Computed values

Formula & Symmetry & Case & Functional & Ionisation energy [eV] \\
\hline
MgHfO$_{3}$ & #161 & (11$\bar{2}$0) surface, outermost layer O, subsurface 2 O, from the bulk band edges & HSE06 & 8.38 \\
Y3ScO6 & R-3 & (10-11) surface, ending in half a plane of Y over O and O, from the bulk band edges & HSE06 & 6.12 \\